Computed values

| Compound | System | Method | Remark | Result |
|---|---|---|---|---|
| otherwise hydrogen-covered silicon (001)-(2×1) surface | reaction AsH2* + H* → AsH* + H2(g) (elimination from an adsorbed fragment; the group's H leaves with the other site's H, and its As atom bonds to that site) at the two atoms of one dimer (Si-AsH2 and Si-H), 2.36 nm² cell | r²SCAN+rVV10 | - | length of the new As-Si bond in the product 2.41 Å |
| clean Si(001)-2×1 | reaction AsH3(g) → AsH2* + H* (dissociative adsorption; AsH2 goes to the Si atom and H to the Ge atom) at neighbouring atoms of two dimers in one row (bare Si and bare Ge), 2.36 nm² cell | r²SCAN+rVV10 | a state with two lone dangling bonds may have a lower, spin-polarized form | length of the new As-Si bond in the product 2.38 Å; length of the new H-Ge bond in the product 1.53 Å |
| clean Si(001)-2×1 | reaction AsH3(g) → AsH2* + H* (dissociative adsorption; AsH2 goes to the Si atom and H to the Sn atom) at the two atoms of one dimer (bare Si and bare Sn), 2.36 nm² cell | r²SCAN+rVV10 | - | length of the new As-Si bond in the product 2.38 Å; length of the new H-Sn bond in the product 1.72 Å |